monoclinic HfO2, vanadium incorporated on the Hf sublattice, charge +2, spin 1/2, about C1 symmetry, nucleus: O with 3 Hf at 2.14 to 2.20 Å and 1 O at 2.44 Å, with the most spin | DD-PBE0 on HSE06 geometries (remark: a lower, rearranged state exists) | isotropic ¹⁷O hyperfine coupling a -46.1 MHz | axial ¹⁷O hyperfine coupling b (A∥ = a + 2b) -115 MHz | quadrupole coupling eQVzz/h of ¹⁷O -12.0 MHz | net spin on the atom (in its Voronoi cell) 0.735 electrons